Simulation summary

Formula; Space group; Method; Remark; Energy of mixing from Sr3NSb and Mg3NSb in the Pm-3m structure [meV/atom]
SrMg5N2Sb2; I4/mmm; hybrid DFT (HSE06); doubtful: it includes the strain energy of another functional's geometry; 77.13